r2SCAN+rVV10 gives In at the Pb position (site 2 of 2) in O6 Pb2 Sn1 Ti1 (R3, rhombohedral) (substitution level 1/8) (remark: doubtful: it includes the strain energy of another functional's geometry) a substitution energy of 1.22 eV.

LDA predicts that Cd at the Ti position in O5 Ti4 (I4/m, tetragonal) (substitution level 1/16) (remark: doubtful: it includes the strain energy of another functional's geometry) has a substitution energy of 5.43 eV.

PBEsol gives C at the N position (site 2 of 2) in N6 Sc5 Zr1 (C2/m, monoclinic) (substitution level 1/18) a substitution energy of 3.03 eV.

r2SCAN+D3(BJ) gives a neutral Se vacancy (next to 2 Cd and 2 Mg) in Cd4 Mg1 S3 Se2 (P1, triclinic) (30-atom supercell, referenced to the pure elements) (remark: doubtful: it includes the strain energy of another functional's geometry) a formation energy of 3.70 eV.

r2SCAN+rVV10 predicts that a two-dimensional crystal of Fe1 Ni1 Se4 (C2/m, monoclinic) (1 ML) has a work function of 5.29 eV.

HSE06 predicts that Te at the Cl position in Cl2 H12 O6 Sr1 (P321, trigonal) (substitution level 1/4) has a calculated widest gap near the Fermi level of 2.670 eV, a calculated gap between filled and empty levels of 1.718 eV, a net spin moment of the cell of 1 μB and a largest spin moment on one atom of 0.418 μB.

HISS predicts that a neutral Cl vacancy in a sheet of CoFCl (36-atom cell) (remark: doubtful) has an electron affinity of 4.46 eV.

MACE-MPA-0 (machine-learned potential) predicts that ZrCuSn (Pnma) has a formation energy of -0.41 eV/atom.

PBEsol predicts that a neutral H interstitial defect in As1 B1 Ba2 Pd6 (C2/m, monoclinic) (30-site supercell) has a density of states within about 0.4 eV of the Fermi level of 0.488 states/eV per atom.

PBEsol gives Pb at the Ag position in Ag2 Mn1 S4 Sn1 (I-42m, tetragonal) (substitution level 1/8) a substitution energy of 0.22 eV.

HSE06 gives Cu1 Ni1 Sn2(10-10) (P-3m1, trigonal) (13.9 Å thick film) a work function of 4.34 eV.

r2SCAN-L predicts that C5 Ta3 V2 (R-3m, rhombohedral) has a density of states within about 0.4 eV of the Fermi level of 0.451 states/eV per atom.

r2SCAN+D3(BJ)+SOC gives a neutral Sb antisite on the Au site (next to 1 Ga, 4 Sb and 1 Sn) in Au4 Ga1 Sb2 Sn1 (I4/mmm, tetragonal) (32-site supercell) a density of states within about 0.4 eV of the Fermi level of 0.409 states/eV per atom.

r2SCAN gives Cd1 Cl6 K1 Sb1(11-20) (P312, trigonal) (6.8 Å thick film) an electron affinity of 3.41 eV.

PBEsol predicts that Eu1 Ge1 Li2 S4(100) (I-42m, tetragonal) (13.0 Å thick film) has an ionization energy of 4.45 eV.

rVV10 gives a neutral Sr vacancy (10-fold site) in Al1 H1 O4 Sr3 (I4/mcm, tetragonal) (36-atom supercell, referenced to the pure elements) (remark: doubtful: it includes the strain energy of another functional's geometry) a formation energy of 8.02 eV.

PBEsol gives N1 Pt1 Zr3 (Cmcm, orthorhombic) an elastic Debye temperature of 387.5 K.

PBEsol+DMFT predicts that Ge at the Sn position in Ag2 Fe1 S4 Sn1 (Fmm2, orthorhombic) (substitution level 1/4) has a largest lasting moment of a d shell in the paramagnet of 3.733 μB and a largest instantaneous moment of a d shell of 3.799 μB.

HSE06 predicts that Cl1 N2 Sr2(010) (C2/c, monoclinic) (4.1 Å thick film) (remark: doubtful) has a calculated band gap of 0.39 eV.

PBEsol predicts that BeZn7Te8 (Amm2) has a formation energy of -0.39 eV/atom.

r2SCAN gives Hf3 Ni1 Si3 (C2/m, monoclinic) a density of states within about 0.4 eV of the Fermi level of 0.410 states/eV per atom.

PET-OMat-S (machine-learned potential) gives Ta4MoCr (P4/mmm) a shear modulus (Hill average) of 52.64 GPa, a Young's modulus (Hill average) of 145.5 GPa, an elastic constant C11 of 322.1 GPa, an elastic constant C12 of 148.7 GPa, an elastic constant C13 of 152.2 GPa and an elastic constant C33 of 306.7 GPa.

SCAN predicts that a neutral Sb vacancy in Rh2 Sb1 (Pnma, orthorhombic) (24-site supercell) has a density of states within about 0.4 eV of the Fermi level of 0.811 states/eV per atom.

r2SCAN gives W at the Mo position (site 1 of 3) in Al12 Mo3 Ti1 (Cm, monoclinic) (substitution level 1/6) a lattice constant a of 16.51 Å, a lattice constant b of 3.597 Å, a lattice constant c of 8.381 Å, a mean distance from the doped site to its 11 nearest neighbours of 2.760 Å and a change in volume per atom of -0.035 %.